First-principles data

Mg20Sb13 (P-1, No. 2) was studied in r2SCAN+rVV10, where its bulk modulus equals 37 GPa.